DFT results

## α-cristobalite SiO2(101) with 4.9 single silanols per nm², band of the rock of CH3 bonded to O (4 modes per cell) at the reacting site after the step O-Hf(OMe)3* → O-HfH(OMe)2* + H2C=O (earlier: Hf(OMe)4 monomer binds at O-H and loses OMe as MeOH), 1.6 nm² cell
r2SCAN+rVV10 results
remark: not checked against measurements; the product may have lower forms
integrated IR absorption intensity per cell, polarised along the surface normal: 1.1 km/mol